According to hybrid DFT (HSE06), Ga6Te5Se (space group P-1) has a calculated band gap of 1.7 eV.
At the r²SCAN+rVV10 level, monoclinic CuNbF$_{8}$ (space group C2/m, monoclinic) shows a volume of 14 Å³ per atom.
According to DFT (r2SCAN), rhombohedral Sc$_{3}$Ta$_{2}$Pb$_{2}$B$_{8}$ (space group R$\bar{3}$m, rhombohedral) has a volume of 13 Å³ per atom.
At the DFT (r2SCAN) level, tetragonal MoReSi$_{4}$(211) (space group P4/mmm, tetragonal) shows a work function of 4.8 eV.
At the DFT (r2SCAN) level, orthorhombic Ni$_{5}$Ga$_{2}$Al(010) (space group Cmmm, orthorhombic) (no spin) shows a surface energy of 2.0 J/m².
According to hybrid DFT (HSE06), Cs2CuSbSe4 (space group Fddd) has a calculated band gap of 1.8 eV.
According to DFT (r2SCAN), monoclinic Ca$_{5}$Ge$_{3}$O$_{11}$(011) (space group C2/m, monoclinic) has a surface energy of 0.8 J/m².
According to DFT (r2SCAN), orthorhombic Ba$_{3}$Ge$_{4}$Se (space group Pnma, orthorhombic) has a density of 5.02 g/cm³, an energy above competing phases of 4 meV/atom and a cohesive energy of 4.09 eV/atom.